YMgFe [C2/m] by r²SCAN -> total magnetic moment per atom 0.65 Bohr magnetons per atom
Li2PuCl6 [P42/mnm] by r²SCAN -> total magnetic moment per atom 0.44 Bohr magnetons per atom